DFT results

Within r2SCAN+rVV10, Fr₃Cu₃Sb₂ [No. 166] is found to have a hole effective mass in the ab plane of 1.1 m₀ and a mh* along c of 0.71 m₀.